Simulation summary

revPBE+D3(BJ) gives Ga2AlBAs4 in Pm a CBM effective mass of 0.20 m_0.
PBEsol predicts that ordered Hf0.5Zr0.5O2 in Pmmn (+1.5% biaxial strain in the (001) plane) has a CBM effective mass of 0.85 m_0.
PBEsol predicts that Y3InAlN5 in Cm has a CBM effective mass of 0.40 m_0.
mBJ gives MgCdZn4O6 in Cm (-0.8% uniaxial strain along [010]) a CBM effective mass of 0.36 m_0.
r2SCAN+D3(BJ)-ATM predicts that YGa3O6 in R3 (-3% biaxial strain in the (0001) plane) has a CBM effective mass of 0.32 m_0.
r2SCAN predicts that strontium selenide in Fm-3m (+2.4% shear strain between [001] and [110]) (remark: doubtful) has a CBM effective mass of 0.39 m_0.
r2SCAN+SOC predicts that YInF6 in P4/mmm (+1.5% biaxial strain in the (110) plane, other dimensions held) has a CBM effective mass of 0.59 m_0.
PBEsol predicts that CsTlGe2Cl6 in P4/mmm (remark: doubtful: the result may have an error that comes from the set-up or the analysis) has a CBM effective mass of 0.12 m_0.
PBE predicts that hexagonal lanthanum oxysulfide (+2.4% biaxial strain in the (10-10) plane, other dimensions held) (remark: doubtful) has a CBM effective mass of 1.07 m_0.
PBEsol gives ordered ScGa0.5Al0.5O3 in R3 a CBM effective mass of 0.63 m_0.
PBE predicts that Li2CaGeO4 in I-42m (-1.5% biaxial strain in the (001) plane, other dimensions held) has a CBM effective mass of 0.48 m_0.
r2SCAN predicts that baddeleyite (zirconia) (-0.75% uniaxial strain along [010]) has a CBM effective mass of 1.65 m_0.
mBJ gives lithium indium oxide in R-3m a CBM effective mass of 0.45 m_0.
r2SCAN gives ordered InGa0.5Al0.5O3 in R3 a CBM effective mass of 0.25 m_0.
r2SCAN gives PbTi2SiO8 in P3m1 (at 2 GPa) a CBM effective mass of 0.83 m_0.
PBEsol gives ZrGe3Si2N8 in C2 (-1.5% biaxial strain in the (001) plane) a CBM effective mass of 0.37 m_0.
vdW-DF-C09 gives Cs2SiCl2F4 in I4/mmm (-1% biaxial strain in the (110) plane) a CBM effective mass of 0.57 m_0.
PBE+D3(BJ) predicts that B2NP in P-6m2 has a CBM effective mass of 0.28 m_0.
PBE predicts that MgMnS2 in C2/m (remark: doubtful) has a CBM effective mass of 1.00 m_0.
optB88-vdW predicts that RbPbI2Br in Pmmm has a CBM effective mass of 0.25 m_0.
r2SCAN+rVV10 predicts that Zn2HfSnO6 in R3 (at 8 GPa) has a CBM effective mass of 0.32 m_0.
PBE predicts that CsCu2I3 in Cmcm has a CBM effective mass of 0.28 m_0.
PBEsol gives ordered Ba0.5Sr0.5TiO3 in P4/mmm (-2.4% uniaxial strain along [110]) a CBM effective mass of 0.55 m_0.
rev-vdW-DF2 gives GeSb2S4 in R3m (+1.5% biaxial strain in the (0001) plane) (remark: doubtful: the gap is so narrow that the bands may be inverted) a CBM effective mass of 0.38 m_0.